1. interstitial H in amorphous InGaZnO4, mean over sites: DD-PBE0 (remark: a learned potential made the glass; not checked against measurements; some of its traps are shallow in r2SCAN, and may ionise in a larger cell) (+1/-1) level's depth below the conduction band minimum -0.31 eV, position of the +1/-1 charge-state transition below the conduction band bottom, once each charge state has taken any downhill hop -0.32 eV